First-principles data

Compound & Symmetry & Method & Density of states within about 0.4 eV of the Fermi level [states/eV per atom] \\
\hline
CaY2Al9 intermetallic & R-3m, No. 166 & M06-SX & 0.328 \\
HfGe & Pnma & SCAN+rVV10 & 0.257 \\